| compound | symmetry | case | method | remark | formation energy from the elements [eV/atom] |
|---|---|---|---|---|---|
| Pd3Pt4Cr | I4/mmm, #139 | - | LDA | doubtful: it includes the strain energy of another functional's geometry | -0.11 |
| C12H4N2S2 | P-1, #2 | - | PBEsol+D3(BJ) | doubtful: it includes the strain energy of another functional's geometry | 0.25 |
| NbAg3SeTe3 | Ima2, #46 | Cm ordering, 42% unlike pairs | MACE-MPA-0 (machine-learned potential) | - | -0.33 |
| Y3Ag4SbO4S4 | I4mm, #107 | - | HSE06 | doubtful: it includes the strain energy of another functional's geometry | -1.73 |
| Pb3BeTe3S | R3m, #160 | - | LDA | doubtful: it includes the strain energy of another functional's geometry | -0.23 |
| FeBe4Si | F-43m, #216 | - | AM05 | - | -0.31 |
| PtCr2B2 | Immm, #71 | - | PBEsol | not the ground state; doubtful | -0.26 |
| Ni3Fe | I4/mmm, #139 | - | HSE06 | - | -0.20 |